Computed values

TaRhCu2 (I-4m2), neutral Rh-on-Cu antisite (site 1 of 2), 36-atom cell, from the pure elements
functional: SevenNet-0 (machine-learned potential)
remark: doubtful: it relaxed to a cell whose proportions differ from the given one's by over 8%
formation energy: -0.71 eV

intermetallic Hf2Ti2Al3 (Cmmm), neutral Al vacancy, supercell size: 28 atoms, reference: pure elements
functional: r²SCAN+SOC
remark: doubtful: it includes the strain energy of another functional's geometry
formation energy: 2.89 eV

C3 N4 Ti8 (C2/m), neutral Ti vacancy (next to 3 C and 2 N), supercell size: 30 atoms, reference: pure elements
functional: r²SCAN
formation energy: 5.40 eV

Nb2MoSe6 (niobium molybdenum selenide) (P-1), neutral Nb self-interstitial, supercell size: 36 atoms, reference: pure elements
functional: r²SCAN+D3(BJ)
formation energy: -0.06 eV

Sc2GaAl5N8 (scandium gallium aluminum nitride) (Cm), neutral Al vacancy (site 4 of 4), supercell size: 64 atoms, reference: pure elements
functional: r²SCAN+D3(BJ)
formation energy: 9.25 eV

intermetallic Cs4CdZnPb2 (C2/m), neutral Zn vacancy, supercell size: 32 atoms, reference: pure elements
functional: LDA
remark: doubtful: it includes the strain energy of another functional's geometry
formation energy: 0.59 eV

Al3 As2 Ga5 Sb6 (Pm), neutral Al vacancy (next to 4 Sb), supercell size: 32 atoms, reference: pure elements
functional: PET-OMat-S+D3(BJ) (machine-learned potential)
formation energy: 1.87 eV

Cu2SnBr6, neutral Br vacancy in a sheet, 36-atom cell, from the pure elements
functional: PET-OMat-S+D3(BJ) (machine-learned potential)
formation energy: 1.63 eV

ScIn4GaN6 (scandium indium gallium nitride) (P3), neutral In vacancy (site 1 of 2), supercell size: 36 atoms, reference: pure elements
functional: r²SCAN
formation energy: 6.43 eV

Ge6 Si1 Sn1 (Cm), neutral Ge vacancy (site 6 of 6), supercell size: 32 atoms, reference: pure elements
functional: r²SCAN+rVV10
formation energy: 2.57 eV

As3 Nb8 P5 (Cmm2), neutral As-on-P antisite defect (site 2 of 3), supercell size: 32 atoms, reference: pure elements
functional: PET-MAD-S 1.6 (machine-learned potential)
formation energy: 0.64 eV

WMo2C3 (P-62m), neutral Mo-on-W antisite, 36-atom cell, from the pure elements
functional: r²SCAN
formation energy: 0.04 eV